Computed values

* orthorhombic ZrNb3Si2 (#42), biaxial ε∥ = -1%, (010) plane: r2SCAN longest Nb–neighbour distance in the first coordination sphere 3.398 Å, strain perpendicular to the (010) plane 0.693 %